First-principles data

| crystal | space group | system | theory | remark | result |
|---|---|---|---|---|---|
| Al7 B1 N8 | Cm | zinc interstitial, ordered alloy | r²SCAN | the guest may have taken a host atom's site | nearest-neighbor Zn-N distance (charge state +1) 1.92 Å |
| Al3 N4 Y1 | Cm | zinc dopant on an yttrium site, ordered alloy | HSE | this charge state isn't settled | nearest-neighbor Zn-N distance (charge state +2) 1.89 Å; magnitude of the Zn displacement from its lattice site for defect charge +2 0.55 Å |
| Ga1 N1 | - | zinc dopant on a gallium site | DD-RSH-CAM | - | nearest-neighbor Zn-N distance (charge state 0) 1.98 Å; magnitude of the Zn displacement from its lattice site for defect charge 0 0.13 Å; nearest-neighbor Zn-N distance (charge state -1) 2.02 Å; magnitude of the Zn displacement from its lattice site for defect charge -1 0.01 Å |